Simulation summary

crystal	space group	system	theory	calculated VBM–CBM gap [eV]	experiment
hexagonal Mo2VTiN4(11-20) surface	#187	7.0-Å-thick slab	DFT (PBEsol)	0.00	-
TaPt	P4/mmm	(110) surface, 17.8 Å film	DFT-LDA	0.00	bulk TaPt (phase not stated): band gap 0 eV (a metal, no gap)